First-principles data

optB88-vdW//r2SCAN+rVV10 run on amorphous SiO2 with a methylated surface, used as a model of SiOCH, having 2.8 Si-CH3 and 1.4 OH per square nanometer, reaction O-H* + AlHMe2 → O-AlHMe* + CH4 (AlHMe2 = hydridodimethylaluminium), 1.45 nm² cell (remark: r2SCAN+rVV10 missed its lab check on barriers; one patch of a glass that a learned potential made; the slab may have a lower form) finished: activation barrier (from the adsorbed state) = 0.52 eV, transition-state energy (relative to the separated reactants) = -0.62 eV